Calculated properties

GGA-PBE run on KTlTiF6 (P3m1) (remark: doubtful: it includes the strain energy of another functional's geometry) finished: ΔE_mix vs. P-3m1 K2TiF6 and P-3m1 Tl2TiF6 = 3.734 meV per atom